| Formula | System | Functional | Remark | Result |
|---|---|---|---|---|
| V_O near the a-La2O3/a-HfO2 interface | 0.5 Å into the amorphous HfO2 from interface 1, total charge 0, reaction: the O vacancy + H2 → 2 H on its cations | DFT-HSE06 | one path at one site in one model; may include a change elsewhere in the stack; a lower spin state wasn't relaxed; not checked against measurements | backward barrier 3.52 eV |
| otherwise uncovered Si0.5Ge0.5(001)-2×1, commensurate with the silicon lattice at −2.0% strain | reaction Si2H5* → SiH(SiH3)* + H* (decomposition of an adsorbed fragment; the group's H moves to a surface Si atom that is three or more bonds from its site, and its Si atom bonds to a surface Si atom that is bonded to its site) at the two atoms of one dimer (Si-Si2H5 and Si-H), surface supercell of 2.36 nm² | HSE06-D3(BJ)//r2SCAN+rVV10 | r2SCAN+rVV10 missed its lab check on barriers; a lower path may exist; a spin crossing wasn't calculated; a state with two lone dangling bonds may have a lower, spin-polarized form; a structure isn't fully relaxed; one random arrangement of the alloy | reverse activation barrier E_a(rev) 0.89 eV |
| (101) surface of α-cristobalite SiO2 with 4.9 Q³ silanols per nm² | reaction O-Zr(NEtMe)3* → O-Zr(NEtMe)(NMeCHMe)* + HNEtMe (hydrogen transfer between ligands; following O-H* + Zr(NEtMe)4 → O-Zr(NEtMe)3* + HNEtMe; the grafted Zr is bonded to one O and one OH of the surface), simulation cell of area 1.63 nm² | RPBE//r2SCAN+rVV10 | not checked against measurements; other bonds change too | transition-state energy relative to the adsorbed products 0.71 eV; overall barrier height including desorption, max(E_j − E_i) over all states i and later states j 1.39 eV |
| amorphous Si3N4 with 4.3 F and 4.3 NH per nm² | etch step (*N)SiF3 + Cl(g) → *N• + SiClF3(g) (Cl• breaking the last Si-N back bond, from the Si side; once the site has reacted with 2 HF), four-coordinate silicon site, initial bond distances 1.57, 1.58 and 1.58 Å to fluorine and 1.67 Å to nitrogen, 1.16 nm² cell | rev-vdW-DF2//r2SCAN+rVV10 | r2SCAN+rVV10 missed its lab check on barriers; a higher saddle may lie on the way; its edge-sharing tetrahedra may be unusually reactive; one patch of a glass that a learned potential made; one site of one small amorphous model; semilocal DFT tends to lower or remove radicals' barriers; the product is barely a minimum; the surface is metastable, as it has a lower form | E_TS − E_products(ads) 0.00 eV |
| (2×1)-reconstructed Si(100) carrying one Cl on every dimer atom | etch step (*Si)2(*SiCl)SiCl + Br(g) → Si-Br-Si, with the radical bridging the two atoms whose bond has parted (Br• breaking the Si-Si dimer bond), cell area 1.18 nm² | RPBE//r2SCAN+rVV10 | r2SCAN+rVV10 missed its lab check on barriers; a barrierless path may exist; its electronic state is in doubt; other bonds change too; semilocal DFT tends to lower or remove radicals' barriers; the path was followed in a higher electronic state; the saddle covers only part of the step | reverse activation energy from an intermediate 0.50 eV |
| slab of Ge(110) whose top-layer atoms are each capped with one H | etch step (*Ge)(*GeH)2GeH + Br(g) → (*Ge)(*GeH)2Ge• + HBr(g) (Br• taking H), in-plane cell area of 1.36 nm² | RPBE//r2SCAN+rVV10 | r2SCAN+rVV10 missed its lab check on barriers; a barrierless path may exist; a higher saddle may lie on the way; a lower path may exist; other bonds change too; semilocal DFT tends to lower or remove radicals' barriers; the etchant has already bound at the start; the saddle covers only part of the step; the saddle may be that of another motion | transition-state energy relative to the adsorbed products 0.43 eV |
| an O vacancy near the interface of amorphous HfO2 on amorphous SiO2 (model 2) | 1.0 Å into the amorphous HfO2 from interface 1, total charge 0, reaction: the O vacancy + H2 → 2 H on its cations | RPBE | one path at one site in one model; the H2 is bound to the site; not checked against measurements | backward barrier 1.18 eV |
| threefold-coordinated In atom (two As neighbors, one O neighbor, one dangling bond) near the HfO2/In-terminated InAs(001) interface | 0.3 Å into the InAs from interface 1, the upper cation-terminated (001) face of InAs against HfO2, total charge 0, reaction: among the atoms of In• + HF, a step that breaks As-In and F-H and forms As-H | LC-ωPBE | one path at one site in one model; a more direct path may be much lower; not checked against measurements | backward barrier 0.99 eV |
| SiO2 on Si0.75Ge0.25(110) strained to Si | Si dangling bond (backed by three Si, a centre of the Pb family) near the interface, 0.9 Å into the Si0.75Ge0.25 from interface 1, total charge 0, reaction: Si• + H2S → Si-SH + H | RPBE | one path at one site in one model; the bonds that change differ from those named; the released atom ends up bonded, not free; the products have a lower arrangement; not checked against measurements | backward barrier 0.33 eV |
| a Si dangling bond (backed by one Ge, one O and one Si) near the interface of HfO2/SiO2 on Si0.75Ge0.25(001) strained to Si | 0.6 Å into the Si0.75Ge0.25 from interface 1, the upper (001) face of Si0.75Ge0.25 against SiO2, total charge 0, reaction: Si• + H2O → Si-OH + H | RPBE | one path at one site in one model; the released atom ends up bonded, not free; an end point may not be fully relaxed; the products have a lower arrangement; not checked against measurements | backward barrier 0.54 eV |
| threefold-coordinated As with a dangling bond, bonded to one As, one Ga and one In, near the interface of Al2O3 on the As-terminated In0.5Ga0.5As(001) surface | 1.3 Å into the In0.5Ga0.5As from interface 1, the upper As-terminated (001) face of In0.5Ga0.5As against Al2O3, total charge 0, reaction: As• + NH3 → As-NH2 + H | HISS | one path at one site in one model; the dangling bond's spin starts on another atom; the released atom ends up bonded, not free; an end point may not be fully relaxed; may include a change elsewhere in the stack; more than one step, with one saddle converged; the path dips below its end; not checked against measurements | backward barrier 0.60 eV |
| hydroxylated rutile-SnO2(110) carrying 4.7 terminal OH nm⁻² and 4.7 bridging OH nm⁻² | reaction O-H* + O-SnMe(NMe2)2* → (O)2SnMe(NMe2)* + HNMe2 (later ligand exchange; following O-H* + SnMe(NMe2)3 → O-SnMe(NMe2)2* + HNMe2; the grafted Sn is bonded to one O and one OH of the surface), surface supercell of 1.29 nm² | HSE06-D3(BJ)//r2SCAN+rVV10 | r2SCAN+rVV10 missed its lab check on barriers; other bonds change too; sensitive to the slab's thickness | barrier for the back reaction of the adsorbed products 0.43 eV; energetic span δE, max(E_j − E_i) with state j after state i, desorption included 0.78 eV |
| amorphous HfO2 with 6.7 OH per nm² | etch step *Hf + *OH + HF(g) + NH3(g) → *Hf-F + H2O(g) + NH3(g) (HF turning OH into H2O, with NH3 as the proton's relay), 1.19 nm² cell | HSE06-D3(BJ)//r2SCAN+rVV10 | not checked against measurements; a higher saddle may lie on the way; one patch of a glass that a learned potential made; the product is barely a minimum; the saddle covers only a later part of the step; the saddle covers only part of the step | E_TS − E_products(ads) 0.01 eV |
| near-interface trivalent silicon (two Si back bonds, one O back bond), SiO2 on Si(001) | 1.2 Å into the Si from interface 1, total charge +1, reaction: Si-H + H in a bond of the channel → bare Si + H2 | DFT-r2SCAN | one path at one site in one model; the same calculation in HSE06 missed its lab check | backward barrier 0.71 eV |
| RuAl(110) with 4.0 F per nm² on its terrace | etch step *RuF2 + *F → RuF3(g) (the Ru is an adatom, and takes F from the terrace), 1.00 nm² cell | r2SCAN+rVV10 | not checked against measurements; a higher saddle may lie on the way; its electronic state is in doubt; r2SCAN+rVV10's magnetism here may be an artefact | E_TS − E_products(ads) 0.18 eV |